Simulation summary

Ti₃TaNb (space group C2/m, monoclinic) by r²SCAN → mean Bader effective charge Q_B of Ti 0.59 e, mean Bader effective charge Q_B of Ta -0.86 e, mean Bader effective charge Q_B of Nb -0.90 e